Calculated properties

[LDA] (101) TiZn surface (P4/mmm), 4.5 Å thick film: work function = 4.51 eV
[SG4] Ca2Mg3Zn (P63/mmc), neutral N interstitial, 36-atom cell: density of states within about 0.4 eV of the Fermi level = 0.577 states/eV per atom
[r²SCAN] pyrochlore Y2V2O7, Ge substituting for vanadium, on 1 of 8 sublattice sites: density of states within about 0.4 eV of the Fermi level = 0.177 states/eV per atom, spin polarisation near the Fermi level = 99.95 %, net spin moment of the cell = 7 μB, largest spin moment on one atom = 0.893 μB
[r²SCAN] nickel monosilicide (Pmmn), Au substituting for Si, on 1 of 16 sublattice sites: density of states within about 0.4 eV of the Fermi level = 0.211 states/eV per atom